First-principles data

crystal; symmetry; system; functional; remark; largest on-site spin moment [μB]
NaVGe3O8; P-1; -; r2SCAN; -; 1.810
MnCu2Br6; -; ultrathin sheet, on the lattice of Cu2ReBr6; PBE; doubtful; 3.371